Calculated properties

Q: What does hybrid DFT (HSE06) give for a neutral Si antisite on the Ta site (Si<sub>Ta</sub>) in orthorhombic ordered Zr<sub>0.5</sub>Ti<sub>0.5</sub>TaSi<sub>4</sub> (Amm2) (36-atom host supercell)?
A: The density of states within about 0.4 eV of the Fermi level is 0.300 states/eV per atom.

Q: What does mBEEF give for a neutral Cu-on-Rh antisite in RhCu (P4/nmm) (32-atom cell)?
A: The density of states within about 0.4 eV of the Fermi level is 0.884 states/eV per atom.

Q: What does DFT (r2SCAN) give for an Al dopant on an In site (Al<sub>In</sub>) (12-fold site) in tetragonal intermetallic YAgIn<sub>5</sub> (P4/mmm) (doped with 5% aluminum)?
A: The density of states within about 0.4 eV of the Fermi level is 0.387 states/eV per atom.

Q: What does DFT-PBEsol give for a neutral native Mg interstitial (Mg<sub>i</sub>) in rhombohedral magnesium gallium nitride Mg<sub>6</sub>Ga<sub>5</sub>N (R-3c) (24-atom host supercell)?
A: The density of states within about 0.4 eV of the Fermi level is 0.314 states/eV per atom.